{"formula": "N_i at the Σ3 (111)[1-10] STGB in CsCl-type RuAl", "case": "solute coverage 1.62 atoms/nm²", "xc": "DFT (PBEsol)", "remark": "not checked against measurements; the solute's site lies off the boundary plane", "segregation energy relative to the equivalent site in bulk RuAl (negative if bound), most stable site [eV]": 0.20}